DFT results

| formula | symmetry | functional | calculated direct gap Eg,dir [eV] |
|---|---|---|---|
| CdZn3Se3Te | R3m | HSE06 | 1.891 |